First-principles data

LDA predicts that CoCuAl2 intermetallic (space group Cmmm, orthorhombic) has an E_f of -0.31 eV per atom.
PW91 gives AgS (space group C2/c) an E_f of -0.01 eV per atom.